Computed values

| crystal | symmetry | case | functional | remark | average DOS within approximately ±0.4 eV of the Fermi level [states/eV per atom] |
|---|---|---|---|---|---|
| HgBa2Ca2Cu3O8 | P4/mmm | +0.8% uniaxial strain along [100] | PBEsol | doubtful | 0.150 |